{"compound": "MgNb₃Fe₂Co₂Al₁₆", "space_group": "P4/mmm, tetragonal", "method": "DFT-r2SCAN", "shear modulus [GPa]": 69, "Young's modulus [GPa]": 176}
{"compound": "TiW₃ intermetallic", "space_group": "Fm-3m, cubic", "method": "DFT-r2SCAN", "shear modulus [GPa]": 89, "Young's modulus [GPa]": 241}
{"compound": "strontium aluminum zirconium oxide (Sr₇Al₆ZrO₁₈)", "space_group": "R-3, rhombohedral", "method": "DFT-r2SCAN", "shear modulus [GPa]": 82, "Young's modulus [GPa]": 208}
{"compound": "molybdenum monoboride (MoB)", "space_group": "Fm-3m, cubic", "measured": "MoB (α, I41/amd): Young's modulus = 345 GPa (298 K)", "method": "DFT-r2SCAN", "shear modulus [GPa]": 177, "Young's modulus [GPa]": 440}
{"compound": "titanium tungsten carbide (TiWC₂)", "space_group": "R-3m, rhombohedral", "method": "DFT-r2SCAN", "shear modulus [GPa]": 230, "Young's modulus [GPa]": 557}
{"compound": "Sr₂Ca₂Ru₅Os₃As₈", "space_group": "P2, monoclinic", "method": "DFT-r2SCAN", "shear modulus [GPa]": 42, "Young's modulus [GPa]": 107}
{"compound": "zirconium titanium oxide (Zr₆Ti₁₂O)", "space_group": "R-3m, rhombohedral", "method": "DFT-r2SCAN", "shear modulus [GPa]": 44, "Young's modulus [GPa]": 116}
{"compound": "MgTeO4", "space_group": "P21/c", "method": "r2SCAN+rVV10", "shear modulus [GPa]": 98, "Young's modulus [GPa]": 242}